First-principles data

## BaCaGdBiO6 in P-1, no. 2
r2SCAN meta-GGA results
mean atomic volume: 15 Å^3/atom

## MgHf2N3 in C2/m, no. 12
r2SCAN meta-GGA results
mean atomic volume: 11 Å^3/atom

## monoclinic double perovskite Sr2ScNbO6
r2SCAN meta-GGA results
mean atomic volume: 13 Å^3/atom

## Ce3NpO8 in R-3m
r2SCAN meta-GGA results
mean atomic volume: 13 Å^3/atom